First-principles data

When rhombohedral Cu2SnCl6 in R-3 is calculated with r2SCAN+D3(BJ) (remark: doubtful), the hole effective mass m_h* harmonically averaged over directions is 4.186 mₑ.